formula  case  functional  remark  mean cation–anion bond length in cation layer 1 (numbered from the surface, average of the two faces) [Å]  mean cation–anion bond length in cation layer 2 (numbered from the surface, average of the two faces) [Å]  mean cation–anion bond length in cation layer 3 (numbered from the surface, average of the two faces) [Å]
a free-standing (111) film of 5 cation layers cut from non-polar orthorhombic (Pbcn) ZrO2  indexed on a 5.0 × 5.6 × 5.2 Å cell, with 2 H2O taken up on each face per 48 Å² cell  r²SCAN+rVV10  not checked against measurements; the Pbcn crystal isn't quite a minimum; it may have no barrier to the lower form; only metastable  2.089  2.096  2.095